r2SCAN ΔSCF on r2SCAN+rVV10 geometries run on hydroxylated w-ZnO(0001) with a bridging OH coverage of 5.6 nm⁻², surface O atom (bonded to 2 H and Zn; donating an H bond to Cl, donating an H bond to O; 0.7 Å above the adsorbate-free surface's top heavy atom) beside reacted SiHCl3 (split into Cl2HSi (on O) and Cl (on Zn)), surface coverage 0.92 nm⁻² (remark: its lab check passed, but had no case like this; the slab has an unscreened polarization field; other products may be lower) finished: core-hole screening contribution to the O 1s BE shift relative to the substrate signal = 1.84 eV